Relaxed structures from a DFT study of these cases:
- MoCl5 adsorbed on a full inhibitor layer of 1,2-ethanedithiol (bound by ethanedithiol + OH* → C2H5S2* + H2O; 2.7 per nm²) on amorphous Al2O3 with 7.2 OH per nm²
- the reaction [C2H5S2]* + MoCl5 → Cl* + [C2H5S2]MoCl4 at a full inhibitor layer of 1,2-ethanedithiol (bound by ethanedithiol + OH* → C2H5S2* + H2O; 2.7 per nm²) on amorphous Al2O3 with 7.2 OH per nm²
- the reaction MoCl5 → MoCl4* + Cl* at a full inhibitor layer of 1,2-ethanedithiol (bound by ethanedithiol + OH* → C2H5S2* + H2O; 2.7 per nm²) on amorphous Al2O3 with 7.2 OH per nm²
- the reaction O-H* + MoCl5 → O-MoCl4* + HCl at a full inhibitor layer of 1,2-ethanedithiol (bound by ethanedithiol + OH* → C2H5S2* + H2O; 2.7 per nm²) on amorphous Al2O3 with 7.2 OH per nm²
- MoCl5 adsorbed on a full inhibitor layer of 1,2-ethanedithiol (bound by ethanedithiol + OH* → C2H5S2* + H2O; 2.7 per nm²), less one molecule per cell, on amorphous Al2O3 with 7.2 OH per nm²
- the reaction [C2H5S2]* + MoCl5 → Cl* + [C2H5S2]MoCl4 at a full inhibitor layer of 1,2-ethanedithiol (bound by ethanedithiol + OH* → C2H5S2* + H2O; 2.7 per nm²), less one molecule per cell, on amorphous Al2O3 with 7.2 OH per nm²
- the reaction MoCl5 → MoCl4* + Cl* at a full inhibitor layer of 1,2-ethanedithiol (bound by ethanedithiol + OH* → C2H5S2* + H2O; 2.7 per nm²), less one molecule per cell, on amorphous Al2O3 with 7.2 OH per nm²
- the reaction O-H* + MoCl5 → O-MoCl4* + HCl at a full inhibitor layer of 1,2-ethanedithiol (bound by ethanedithiol + OH* → C2H5S2* + H2O; 2.7 per nm²), less one molecule per cell, on amorphous Al2O3 with 7.2 OH per nm²

They can include metastable forms and reference structures, such as a clean host or a free molecule. Learned potentials proposed many of the starting structures, and made any amorphous part.

A slab (Al36C4Cl5H22MoO59S4, net moment 1 μB), relaxed in r2SCAN+rVV10 with the first 52 atoms held:
131
Lattice="10.3634 0 0 -0.0736 10.699 0 0 0 30" pbc="T T F"
H 0.559 4.656 6
H 9.607 0.713 6.199
H 5.632 10.403 6.731
O 0.467 5.129 6.829
O 9.748 10.666 6.761
H 9.216 6.821 7.071
O 5.081 10.394 7.52
H 5.85 3.325 7.611
H 1.074 0.032 7.696
O 8.667 6.339 7.703
O 9.895 2.857 7.856
O 7.309 9.059 7.923
O 7.394 1.112 8.008
O 5.21 2.731 8.013
O 2.407 3.369 8.13
Al 9.449 4.684 8.081
Al 1.776 5.05 8.104
O 2.843 6.349 8.106
Al 8.641 10.293 8.097
O 1.708 0.529 8.281
Al 1.059 2.227 8.485
Al 5.694 1.061 8.626
O 7.882 4.029 8.639
O 9.609 8.793 8.656
Al 8.473 2.212 8.85
Al 5.698 9.097 8.78
Al 8.071 7.672 8.858
O 3.776 9.044 9.201
Al 3.864 3.176 9.336
O 0.419 4.942 9.326
O 9.387 0.712 9.424
Al 3.141 7.388 9.432
O 4.031 1.361 9.509
O 6.329 7.542 9.528
Al 2.936 10.63 9.5
O 5.972 10.427 9.972
Al 6.879 4.149 10.114
O 0.801 2.328 10.245
O 5.134 4.168 10.174
Al 10.305 8.272 10.16
O 1.593 7.613 10.329
O 9.011 7.104 10.36
O 7.605 2.534 10.503
O 2.728 4.054 10.619
Al 0.226 0.58 10.739
O 4.096 6.629 10.674
Al 0.954 4.024 10.781
O 1.936 10.629 10.955
O 7.274 5.504 11.122
Al 5.875 6.843 11.183
O 9.971 9.604 11.252
Al 4.009 4.947 11.604
Al 5.892 10.123 11.646
Al 8.885 5.939 11.725
O 10.06 4.551 11.967
Al 8.027 1.817 12.094
Al 1.994 7.259 12.068
O 9.758 1.33 12.223
O 6.381 8.445 12.19
O 4.393 10.527 12.525
O 6.901 0.548 12.576
O 2.484 5.648 12.57
O 5.239 5.965 12.602
O 0.286 7.43 12.666
Al 2.55 10.415 12.676
O 4.514 3.564 12.775
Al 10.107 9.127 12.89
O 2.75 8.54 13.024
O 7.656 3.107 13.212
O 2.305 1.434 13.331
O 8.621 5.948 13.542
O 0.885 10.227 13.535
Al 0.397 1.208 13.741
Al 6.02 3.323 13.785
Al 9.648 4.394 13.837
Al 3.498 2.585 13.851
Al 7.093 8.488 13.861
O 8.84 8.634 13.966
Al 5.357 0.211 14.062
Al 2.281 5.344 14.312
Al 5.164 6.125 14.295
O 0.279 2.921 14.401
O 5.07 1.889 14.489
O 0.571 5.529 14.549
Al 9.979 7.05 14.462
H 1.219 3.254 14.707
O 2.635 3.74 14.819
O 3.518 6.585 14.843
O 6.493 7.15 14.809
Al 2.865 8.318 14.848
O 6.625 9.959 14.783
O 9.368 0.926 14.934
O 6.033 4.701 14.906
O 3.901 9.869 14.965
O 1.051 8.082 15.203
Al 7.612 5.659 15.321
O 8.656 4.165 15.384
Al 8.026 10.631 15.68
Al 9.078 2.512 15.845
H 0.758 8.758 15.839
H 3.939 10.174 15.9
O 8.939 6.808 15.951
O 7.54 1.541 16.331
H 8.685 7.665 16.365
H 5.488 7.98 16.682
Cl 1.472 0.101 16.792
O 8.496 9.396 16.803
H 6.874 1.705 17.006
H 4.507 5.582 17.106
H 0.501 4.726 17.218
S 3.183 8.128 17.348
H 9.101 9.596 17.527
C 4.943 7.675 17.575
S 6.777 5.549 17.733
Cl 4.728 0.341 17.771
H 1.772 3.636 17.806
C 5.058 6.181 17.834
S 10.004 2.549 17.891
C 0.758 3.995 17.987
H 7.393 6.591 18.318
H 5.319 8.248 18.422
Mo 2.592 10.061 18.726
H 4.673 5.931 18.82
C 0.621 4.577 19.388
Cl 0.61 9.086 19.435
H 10.081 5.184 19.465
Cl 2.306 1.388 19.705
S 1.992 5.671 19.876
H 0.543 3.783 20.13
H 2.87 4.676 20.097
Cl 3.798 9.058 20.41

A slab (Al36C4Cl5H22MoO59S4, net moment 1 μB), relaxed in r2SCAN+rVV10 with the first 52 atoms held:
131
Lattice="10.3634 0 0 -0.0736 10.699 0 0 0 30" pbc="T T F"
H 0.559 4.656 6
H 9.607 0.713 6.199
H 5.632 10.403 6.731
O 0.467 5.129 6.829
O 9.748 10.666 6.761
H 9.216 6.821 7.071
O 5.081 10.394 7.52
H 5.85 3.325 7.611
H 1.074 0.032 7.696
O 8.667 6.339 7.703
O 9.895 2.857 7.856
O 7.309 9.059 7.923
O 7.394 1.112 8.008
O 5.21 2.731 8.013
O 2.407 3.369 8.13
Al 9.449 4.684 8.081
Al 1.776 5.05 8.104
O 2.843 6.349 8.106
Al 8.641 10.293 8.097
O 1.708 0.529 8.281
Al 1.059 2.227 8.485
Al 5.694 1.061 8.626
O 7.882 4.029 8.639
O 9.609 8.793 8.656
Al 8.473 2.212 8.85
Al 5.698 9.097 8.78
Al 8.071 7.672 8.858
O 3.776 9.044 9.201
Al 3.864 3.176 9.336
O 0.419 4.942 9.326
O 9.387 0.712 9.424
Al 3.141 7.388 9.432
O 4.031 1.361 9.509
O 6.329 7.542 9.528
Al 2.936 10.63 9.5
O 5.972 10.427 9.972
Al 6.879 4.149 10.114
O 0.801 2.328 10.245
O 5.134 4.168 10.174
Al 10.305 8.272 10.16
O 1.593 7.613 10.329
O 9.011 7.104 10.36
O 7.605 2.534 10.503
O 2.728 4.054 10.619
Al 0.226 0.58 10.739
O 4.096 6.629 10.674
Al 0.954 4.024 10.781
O 1.936 10.629 10.955
O 7.274 5.504 11.122
Al 5.875 6.843 11.183
O 9.971 9.604 11.252
Al 4.009 4.947 11.604
Al 5.899 10.122 11.644
Al 8.883 5.937 11.723
O 10.054 4.549 11.958
Al 8.032 1.82 12.093
Al 1.998 7.251 12.071
O 9.757 1.32 12.229
O 6.388 8.444 12.185
O 4.398 10.521 12.519
O 6.904 0.552 12.575
O 2.496 5.65 12.592
O 5.24 5.97 12.606
O 4.552 3.552 12.742
O 0.288 7.434 12.666
Al 2.552 10.406 12.673
Al 10.108 9.13 12.889
O 2.753 8.539 13.021
O 7.679 3.111 13.218
O 2.31 1.423 13.31
O 8.613 5.947 13.54
O 0.887 10.223 13.546
Al 0.403 1.207 13.745
Al 3.516 2.574 13.792
Al 6.035 3.323 13.786
Al 9.64 4.382 13.831
Al 7.097 8.482 13.856
O 8.843 8.64 13.967
Al 5.36 0.212 14.053
Al 5.164 6.125 14.299
O 0.284 2.92 14.384
Al 2.277 5.348 14.352
O 5.074 1.888 14.474
O 0.559 5.523 14.522
Al 9.987 7.044 14.45
H 1.23 3.255 14.667
O 2.653 3.722 14.746
O 6.494 7.152 14.812
Al 2.874 8.321 14.843
O 6.621 9.952 14.773
O 6.039 4.703 14.907
O 3.527 6.599 14.857
O 9.393 0.929 14.975
O 3.891 9.883 14.957
O 1.07 8.07 15.213
Al 7.617 5.666 15.311
O 8.658 4.169 15.395
Al 8.015 10.638 15.668
Al 9.064 2.516 15.874
O 8.949 6.821 15.939
H 0.768 8.734 15.854
H 3.908 10.205 15.885
O 7.488 1.554 16.261
H 8.686 7.678 16.346
H 5.539 8.097 16.689
Cl 1.459 0.112 16.809
O 8.465 9.413 16.813
H 6.832 1.715 16.947
H 4.591 5.704 17.133
H 1.994 3.334 17.278
S 3.237 8.191 17.382
S 2.251 4.629 17.54
H 9.703 4.937 17.499
H 9.075 9.624 17.528
C 5.013 7.791 17.593
Cl 4.707 0.42 17.752
S 6.838 5.638 17.755
C 5.141 6.302 17.858
S 9.932 2.568 17.958
H 7.499 6.689 18.275
C 9.996 4.355 18.371
H 5.384 8.38 18.431
Mo 2.602 10.15 18.748
C 1.008 4.794 18.842
H 4.743 6.044 18.839
H 0.987 5.858 19.096
H 9.274 4.507 19.178
Cl 0.662 9.104 19.465
Cl 2.343 1.464 19.7
H 1.324 4.238 19.726
Cl 3.832 9.17 20.434

A slab (Al36C4H22O59S4), relaxed in r2SCAN+rVV10 with the first 52 atoms held:
125
Lattice="10.3634 0 0 -0.0736 10.699 0 0 0 27.5" pbc="T T F"
H 0.559 4.656 6
H 9.607 0.713 6.199
H 5.632 10.403 6.731
O 0.467 5.129 6.829
O 9.748 10.666 6.761
H 9.216 6.821 7.071
O 5.081 10.394 7.52
H 5.85 3.325 7.611
H 1.074 0.032 7.696
O 8.667 6.339 7.703
O 9.895 2.857 7.856
O 7.309 9.059 7.923
O 7.394 1.112 8.008
O 5.21 2.731 8.013
O 2.407 3.369 8.13
Al 9.449 4.684 8.081
Al 1.776 5.05 8.104
O 2.843 6.349 8.106
Al 8.641 10.293 8.097
O 1.708 0.529 8.281
Al 1.059 2.227 8.485
Al 5.694 1.061 8.626
O 7.882 4.029 8.639
O 9.609 8.793 8.656
Al 8.473 2.212 8.85
Al 5.698 9.097 8.78
Al 8.071 7.672 8.858
O 3.776 9.044 9.201
Al 3.864 3.176 9.336
O 0.419 4.942 9.326
O 9.387 0.712 9.424
Al 3.141 7.388 9.432
O 4.031 1.361 9.509
O 6.329 7.542 9.528
Al 2.936 10.63 9.5
O 5.972 10.427 9.972
Al 6.879 4.149 10.114
O 0.801 2.328 10.245
O 5.134 4.168 10.174
Al 10.305 8.272 10.16
O 1.593 7.613 10.329
O 9.011 7.104 10.36
O 7.605 2.534 10.503
O 2.728 4.054 10.619
Al 0.226 0.58 10.739
O 4.096 6.629 10.674
Al 0.954 4.024 10.781
O 1.936 10.629 10.955
O 7.274 5.504 11.122
Al 5.875 6.843 11.183
O 9.971 9.604 11.252
Al 4.009 4.947 11.604
Al 5.899 10.125 11.641
Al 8.88 5.934 11.717
O 10.043 4.545 11.95
Al 8.033 1.821 12.088
Al 2.002 7.263 12.083
O 9.754 1.311 12.226
O 6.385 8.446 12.177
O 4.395 10.528 12.497
O 6.897 0.565 12.575
O 2.483 5.648 12.579
O 5.244 5.963 12.602
O 4.547 3.555 12.748
O 0.289 7.449 12.682
Al 2.557 10.389 12.69
Al 10.094 9.142 12.895
O 2.754 8.53 13.059
O 7.692 3.115 13.22
O 2.305 1.422 13.314
O 8.607 5.948 13.534
O 0.892 10.209 13.555
Al 0.411 1.197 13.729
Al 3.503 2.585 13.796
Al 6.039 3.325 13.785
Al 9.612 4.37 13.82
Al 7.082 8.479 13.848
Al 5.341 0.228 14.038
O 8.825 8.655 13.97
Al 2.265 5.353 14.337
Al 5.165 6.116 14.297
O 0.261 2.908 14.362
Al 9.988 7.03 14.431
O 5.068 1.903 14.485
O 0.539 5.491 14.512
H 1.204 3.256 14.655
O 2.621 3.72 14.753
O 3.536 6.564 14.848
O 6.497 7.146 14.803
O 6.596 9.954 14.76
O 6.047 4.697 14.909
Al 2.894 8.31 14.915
O 3.854 9.985 14.907
O 9.427 0.889 14.971
O 1.08 7.986 15.241
Al 7.614 5.665 15.322
O 8.658 4.167 15.411
Al 8.013 10.634 15.621
Al 9.107 2.502 15.838
O 8.959 6.824 15.94
H 3.799 10.133 15.877
O 7.49 1.575 16.183
H 1.025 7.814 16.193
H 8.677 7.684 16.32
H 5.561 8.274 16.625
O 8.374 9.447 16.841
H 6.853 1.802 16.861
H 4.515 5.936 17.001
H 1.994 3.425 17.248
S 3.227 8.524 17.3
C 4.98 7.994 17.501
H 8.981 9.706 17.538
H 9.713 4.772 17.579
S 2.282 4.656 17.718
S 6.744 5.766 17.742
S 10.143 2.396 17.806
C 5.054 6.501 17.758
H 7.42 6.833 18.201
C 10.017 4.129 18.406
H 5.384 8.542 18.355
H 4.609 6.24 18.716
C 0.976 4.612 18.976
H 9.251 4.158 19.185
H 0.872 5.637 19.34
H 1.295 3.983 19.809

A slab (Al36C4H22O59S4), relaxed in r2SCAN+rVV10 with the first 52 atoms held:
125
Lattice="10.3634 0 0 -0.0736 10.699 0 0 0 27.5" pbc="T T F"
H 0.559 4.656 6
H 9.607 0.713 6.199
H 5.632 10.403 6.731
O 0.467 5.129 6.829
O 9.748 10.666 6.761
H 9.216 6.821 7.071
O 5.081 10.394 7.52
H 5.85 3.325 7.611
H 1.074 0.032 7.696
O 8.667 6.339 7.703
O 9.895 2.857 7.856
O 7.309 9.059 7.923
O 7.394 1.112 8.008
O 5.21 2.731 8.013
O 2.407 3.369 8.13
Al 9.449 4.684 8.081
Al 1.776 5.05 8.104
O 2.843 6.349 8.106
Al 8.641 10.293 8.097
O 1.708 0.529 8.281
Al 1.059 2.227 8.485
Al 5.694 1.061 8.626
O 7.882 4.029 8.639
O 9.609 8.793 8.656
Al 8.473 2.212 8.85
Al 5.698 9.097 8.78
Al 8.071 7.672 8.858
O 3.776 9.044 9.201
Al 3.864 3.176 9.336
O 0.419 4.942 9.326
O 9.387 0.712 9.424
Al 3.141 7.388 9.432
O 4.031 1.361 9.509
O 6.329 7.542 9.528
Al 2.936 10.63 9.5
O 5.972 10.427 9.972
Al 6.879 4.149 10.114
O 0.801 2.328 10.245
O 5.134 4.168 10.174
Al 10.305 8.272 10.16
O 1.593 7.613 10.329
O 9.011 7.104 10.36
O 7.605 2.534 10.503
O 2.728 4.054 10.619
Al 0.226 0.58 10.739
O 4.096 6.629 10.674
Al 0.954 4.024 10.781
O 1.936 10.629 10.955
O 7.274 5.504 11.122
Al 5.875 6.843 11.183
O 9.971 9.604 11.252
Al 4.009 4.947 11.604
Al 5.894 10.127 11.643
Al 8.881 5.933 11.719
O 10.046 4.544 11.952
Al 8.032 1.82 12.091
Al 1.997 7.272 12.082
O 9.755 1.314 12.222
O 6.379 8.451 12.187
O 4.393 10.532 12.502
O 6.892 0.566 12.576
O 2.475 5.651 12.56
O 5.239 5.961 12.599
O 0.285 7.442 12.683
Al 2.556 10.393 12.698
O 4.527 3.557 12.759
Al 10.092 9.138 12.894
O 2.746 8.531 13.068
O 7.684 3.122 13.211
O 2.305 1.425 13.331
O 8.602 5.932 13.536
O 0.888 10.208 13.557
Al 0.404 1.194 13.732
Al 3.497 2.589 13.828
Al 6.032 3.327 13.775
Al 9.604 4.36 13.821
Al 7.079 8.494 13.862
Al 5.344 0.23 14.045
O 8.824 8.639 13.964
Al 2.26 5.356 14.3
Al 5.154 6.122 14.293
O 0.267 2.909 14.361
Al 9.977 7.031 14.44
O 5.077 1.907 14.493
O 0.537 5.488 14.523
H 1.212 3.254 14.657
O 2.615 3.739 14.782
O 6.484 7.15 14.797
O 6.611 9.978 14.783
O 9.399 0.898 14.942
O 6.037 4.698 14.896
O 3.52 6.557 14.85
Al 2.875 8.312 14.93
O 3.859 9.982 14.908
Al 7.603 5.649 15.304
O 1.072 7.969 15.266
O 8.657 4.146 15.416
Al 8.033 10.634 15.663
Al 9.174 2.501 15.87
O 8.914 6.81 15.927
H 3.825 10.115 15.883
H 1.005 7.726 16.214
H 8.641 7.671 16.32
O 7.605 1.552 16.362
H 5.584 8.153 16.633
H 1.064 4.435 16.781
O 8.403 9.395 16.822
H 4.404 5.872 17.007
H 7.026 1.763 17.095
S 3.27 8.542 17.31
C 4.98 7.912 17.505
H 9.076 9.55 17.489
S 0.089 2.402 17.696
S 6.645 5.633 17.731
C 0.787 4.098 17.778
H 9.252 5.065 17.799
C 4.975 6.412 17.763
H 7.322 6.628 18.334
H 1.698 4.03 18.377
C 10.161 5.062 18.397
S 0.354 6.8 18.359
H 5.42 8.427 18.361
H 4.537 6.183 18.734
H 1.432 6.672 19.148
H 9.905 4.78 19.418

A slab (Al36C4Cl5H22MoO59S4, net moment 1 μB), relaxed in r2SCAN+rVV10 with the first 52 atoms held:
131
Lattice="10.3634 0 0 -0.0736 10.699 0 0 0 30" pbc="T T F"
H 0.559 4.656 6
H 9.607 0.713 6.199
H 5.632 10.403 6.731
O 0.467 5.129 6.829
O 9.748 10.666 6.761
H 9.216 6.821 7.071
O 5.081 10.394 7.52
H 5.85 3.325 7.611
H 1.074 0.032 7.696
O 8.667 6.339 7.703
O 9.895 2.857 7.856
O 7.309 9.059 7.923
O 7.394 1.112 8.008
O 5.21 2.731 8.013
O 2.407 3.369 8.13
Al 9.449 4.684 8.081
Al 1.776 5.05 8.104
O 2.843 6.349 8.106
Al 8.641 10.293 8.097
O 1.708 0.529 8.281
Al 1.059 2.227 8.485
Al 5.694 1.061 8.626
O 7.882 4.029 8.639
O 9.609 8.793 8.656
Al 8.473 2.212 8.85
Al 5.698 9.097 8.78
Al 8.071 7.672 8.858
O 3.776 9.044 9.201
Al 3.864 3.176 9.336
O 0.419 4.942 9.326
O 9.387 0.712 9.424
Al 3.141 7.388 9.432
O 4.031 1.361 9.509
O 6.329 7.542 9.528
Al 2.936 10.63 9.5
O 5.972 10.427 9.972
Al 6.879 4.149 10.114
O 0.801 2.328 10.245
O 5.134 4.168 10.174
Al 10.305 8.272 10.16
O 1.593 7.613 10.329
O 9.011 7.104 10.36
O 7.605 2.534 10.503
O 2.728 4.054 10.619
Al 0.226 0.58 10.739
O 4.096 6.629 10.674
Al 0.954 4.024 10.781
O 1.936 10.629 10.955
O 7.274 5.504 11.122
Al 5.875 6.843 11.183
O 9.971 9.604 11.252
Al 4.009 4.947 11.604
Al 8.876 5.944 11.717
Al 5.887 10.113 11.652
O 10.045 4.556 11.949
Al 8.017 1.805 12.086
Al 1.998 7.274 12.087
O 9.743 1.306 12.216
O 6.391 8.451 12.223
O 2.47 5.644 12.546
O 4.397 10.513 12.548
O 6.887 0.545 12.589
O 5.241 5.952 12.586
O 4.512 3.545 12.741
O 0.293 7.447 12.684
Al 2.554 10.382 12.699
Al 10.088 9.131 12.893
O 2.744 8.532 13.09
O 7.66 3.107 13.188
O 2.298 1.407 13.341
O 8.608 5.965 13.528
O 0.877 10.206 13.567
Al 0.383 1.19 13.716
Al 6.02 3.317 13.748
Al 3.502 2.569 13.809
Al 9.622 4.41 13.804
Al 7.11 8.506 13.916
O 8.857 8.624 13.997
Al 5.392 0.211 14.082
O 0.263 2.92 14.325
Al 2.265 5.339 14.284
Al 5.158 6.129 14.273
O 5.078 1.896 14.474
O 0.554 5.51 14.523
Al 9.959 7.046 14.457
H 1.209 3.261 14.624
O 2.613 3.718 14.77
O 3.519 6.537 14.809
O 6.473 7.15 14.813
O 6.706 10.009 14.849
O 6.015 4.69 14.856
O 9.4 0.923 14.966
Al 2.898 8.285 14.955
O 3.935 9.896 14.995
O 8.639 4.158 15.347
Al 7.567 5.627 15.327
O 1.044 8.008 15.294
Al 9.173 2.549 15.774
Al 8.108 0.011 15.867
O 8.884 6.762 15.906
H 3.936 10.134 15.945
H 1.718 1.525 16.248
H 1.093 7.682 16.212
O 7.653 1.695 16.394
H 10.124 9.732 16.624
H 4.306 5.411 16.809
H 9.017 7.003 16.842
H 5.451 7.751 16.805
O 9.229 9.863 16.965
H 7.064 1.92 17.123
H 3.125 3.332 17.175
C 1.619 1.806 17.3
S 3.125 8.158 17.339
S 0.228 2.957 17.531
S 4.351 1.379 17.648
S 6.517 5.222 17.643
C 4.777 7.403 17.585
C 4.795 5.886 17.658
C 2.897 2.464 17.792
H 1.404 0.902 17.874
Cl 6.743 9.92 17.933
H 7.074 6.113 18.493
H 5.154 7.8 18.527
H 4.043 0.528 18.642
H 4.32 5.519 18.568
H 2.795 2.788 18.828
Cl 9.08 7.358 18.863
Mo 8.899 9.759 19.077
Cl 8.923 1.347 19.385
Cl 0.78 9.75 19.442
Cl 7.885 9.375 21.055

A slab (Al36C4Cl5H22MoO59S4, net moment 1 μB), relaxed in r2SCAN+rVV10 with the first 52 atoms held:
131
Lattice="10.3634 0 0 -0.0736 10.699 0 0 0 30" pbc="T T F"
H 0.559 4.656 6
H 9.607 0.713 6.199
H 5.632 10.403 6.731
O 0.467 5.129 6.829
O 9.748 10.666 6.761
H 9.216 6.821 7.071
O 5.081 10.394 7.52
H 5.85 3.325 7.611
H 1.074 0.032 7.696
O 8.667 6.339 7.703
O 9.895 2.857 7.856
O 7.309 9.059 7.923
O 7.394 1.112 8.008
O 5.21 2.731 8.013
O 2.407 3.369 8.13
Al 9.449 4.684 8.081
Al 1.776 5.05 8.104
O 2.843 6.349 8.106
Al 8.641 10.293 8.097
O 1.708 0.529 8.281
Al 1.059 2.227 8.485
Al 5.694 1.061 8.626
O 7.882 4.029 8.639
O 9.609 8.793 8.656
Al 8.473 2.212 8.85
Al 5.698 9.097 8.78
Al 8.071 7.672 8.858
O 3.776 9.044 9.201
Al 3.864 3.176 9.336
O 0.419 4.942 9.326
O 9.387 0.712 9.424
Al 3.141 7.388 9.432
O 4.031 1.361 9.509
O 6.329 7.542 9.528
Al 2.936 10.63 9.5
O 5.972 10.427 9.972
Al 6.879 4.149 10.114
O 0.801 2.328 10.245
O 5.134 4.168 10.174
Al 10.305 8.272 10.16
O 1.593 7.613 10.329
O 9.011 7.104 10.36
O 7.605 2.534 10.503
O 2.728 4.054 10.619
Al 0.226 0.58 10.739
O 4.096 6.629 10.674
Al 0.954 4.024 10.781
O 1.936 10.629 10.955
O 7.274 5.504 11.122
Al 5.875 6.843 11.183
O 9.971 9.604 11.252
Al 4.009 4.947 11.604
Al 8.875 5.945 11.718
Al 5.892 10.113 11.653
O 10.047 4.559 11.95
Al 8.019 1.803 12.084
Al 1.997 7.275 12.089
O 9.746 1.309 12.214
O 6.392 8.448 12.223
O 2.469 5.645 12.546
O 4.4 10.51 12.549
O 6.9 0.536 12.588
O 5.241 5.952 12.585
O 4.511 3.544 12.739
O 0.293 7.451 12.689
Al 2.554 10.381 12.698
Al 10.087 9.135 12.895
O 2.745 8.533 13.092
O 7.657 3.102 13.185
O 2.3 1.408 13.338
O 8.611 5.969 13.53
O 0.877 10.209 13.565
Al 0.389 1.195 13.71
Al 6.019 3.314 13.744
Al 3.503 2.57 13.809
Al 9.63 4.415 13.806
Al 7.108 8.501 13.914
O 8.855 8.633 14.003
Al 5.378 0.204 14.09
O 0.268 2.925 14.321
Al 2.266 5.341 14.284
Al 5.158 6.126 14.272
O 5.076 1.894 14.471
O 0.556 5.515 14.528
Al 9.96 7.05 14.464
H 1.216 3.264 14.622
O 2.614 3.719 14.77
O 3.52 6.537 14.807
O 6.473 7.147 14.815
O 6.014 4.686 14.851
O 6.694 10.002 14.853
O 9.404 0.927 14.957
Al 2.898 8.283 14.961
O 3.924 9.904 14.998
O 8.639 4.156 15.343
Al 7.565 5.623 15.333
O 1.045 8.013 15.301
Al 8.111 0.013 15.83
Al 9.164 2.547 15.771
O 8.887 6.756 15.915
H 3.923 10.139 15.949
H 1.716 1.554 16.238
H 1.092 7.695 16.221
O 7.645 1.684 16.381
H 10.066 9.725 16.643
H 4.302 5.4 16.793
H 8.981 7.04 16.842
H 5.472 7.732 16.808
O 9.16 9.843 16.958
H 7.054 1.9 17.112
H 3.106 3.351 17.199
C 1.608 1.814 17.294
S 3.146 8.155 17.34
S 0.208 2.954 17.533
S 4.334 1.392 17.649
S 6.51 5.184 17.629
C 4.795 5.866 17.645
C 4.792 7.383 17.582
C 2.878 2.473 17.803
H 1.393 0.9 17.85
Cl 6.685 9.951 18.01
H 7.067 6.062 18.494
H 5.168 7.77 18.528
H 4.028 0.539 18.642
H 4.316 5.497 18.552
H 2.771 2.782 18.843
Cl 8.946 7.369 18.904
Mo 8.838 9.772 19.097
Cl 0.74 9.713 19.343
Cl 8.925 1.367 19.382
Cl 7.96 9.454 21.149

A slab (Al36C4H22O59S4), relaxed in r2SCAN+rVV10 with the first 52 atoms held:
125
Lattice="10.3634 0 0 -0.0736 10.699 0 0 0 27.5" pbc="T T F"
H 0.559 4.656 6
H 9.607 0.713 6.199
H 5.632 10.403 6.731
O 0.467 5.129 6.829
O 9.748 10.666 6.761
H 9.216 6.821 7.071
O 5.081 10.394 7.52
H 5.85 3.325 7.611
H 1.074 0.032 7.696
O 8.667 6.339 7.703
O 9.895 2.857 7.856
O 7.309 9.059 7.923
O 7.394 1.112 8.008
O 5.21 2.731 8.013
O 2.407 3.369 8.13
Al 9.449 4.684 8.081
Al 1.776 5.05 8.104
O 2.843 6.349 8.106
Al 8.641 10.293 8.097
O 1.708 0.529 8.281
Al 1.059 2.227 8.485
Al 5.694 1.061 8.626
O 7.882 4.029 8.639
O 9.609 8.793 8.656
Al 8.473 2.212 8.85
Al 5.698 9.097 8.78
Al 8.071 7.672 8.858
O 3.776 9.044 9.201
Al 3.864 3.176 9.336
O 0.419 4.942 9.326
O 9.387 0.712 9.424
Al 3.141 7.388 9.432
O 4.031 1.361 9.509
O 6.329 7.542 9.528
Al 2.936 10.63 9.5
O 5.972 10.427 9.972
Al 6.879 4.149 10.114
O 0.801 2.328 10.245
O 5.134 4.168 10.174
Al 10.305 8.272 10.16
O 1.593 7.613 10.329
O 9.011 7.104 10.36
O 7.605 2.534 10.503
O 2.728 4.054 10.619
Al 0.226 0.58 10.739
O 4.096 6.629 10.674
Al 0.954 4.024 10.781
O 1.936 10.629 10.955
O 7.274 5.504 11.122
Al 5.875 6.843 11.183
O 9.971 9.604 11.252
Al 4.009 4.947 11.604
Al 5.898 10.128 11.65
Al 8.884 5.936 11.715
O 10.044 4.547 11.953
Al 8.031 1.82 12.085
Al 1.997 7.262 12.078
O 9.752 1.324 12.213
O 6.379 8.449 12.201
O 4.396 10.511 12.531
O 6.91 0.558 12.569
O 2.474 5.64 12.559
O 5.24 5.963 12.601
O 4.531 3.551 12.742
O 0.27 7.419 12.651
Al 2.55 10.384 12.695
Al 10.096 9.122 12.896
O 2.726 8.524 13.079
O 7.685 3.129 13.199
O 2.311 1.417 13.334
O 8.597 5.927 13.541
O 0.872 10.225 13.537
Al 0.394 1.204 13.714
Al 3.506 2.584 13.809
Al 6.032 3.317 13.759
Al 9.603 4.356 13.816
Al 7.079 8.5 13.879
O 8.83 8.592 13.97
Al 5.325 0.205 14.084
O 0.282 2.92 14.333
Al 2.266 5.338 14.301
Al 5.153 6.129 14.292
Al 9.955 7.024 14.408
O 5.078 1.899 14.475
O 0.547 5.504 14.527
H 1.207 3.26 14.652
O 2.647 3.731 14.788
O 3.509 6.56 14.828
O 6.507 7.135 14.813
O 6.624 9.986 14.796
O 6.018 4.688 14.885
O 9.418 0.923 14.961
Al 2.838 8.296 14.96
O 3.843 9.936 14.964
O 0.976 8.07 15.187
Al 7.582 5.614 15.293
O 8.642 4.129 15.406
Al 8.052 10.65 15.713
Al 9.182 2.502 15.89
H 3.789 10.245 15.895
O 8.961 6.731 15.972
H 0.665 8.513 15.989
H 1.628 1.316 16.278
O 7.626 1.568 16.403
H 9.512 6.213 16.573
H 5.402 8.084 16.662
H 8.538 8.573 16.709
O 8.574 9.519 16.882
H 4.404 5.708 16.955
H 6.971 1.765 17.079
H 3.039 3.133 17.13
C 1.564 1.579 17.338
S 3.055 8.263 17.325
C 4.812 7.772 17.523
S 4.333 1.213 17.606
S 0.165 2.726 17.659
S 6.647 5.61 17.72
C 4.918 6.267 17.736
C 2.846 2.271 17.769
H 1.407 0.655 17.898
H 7.243 6.678 18.28
H 5.213 8.291 18.396
H 3.978 0.277 18.505
H 4.481 5.976 18.691
H 2.78 2.611 18.803
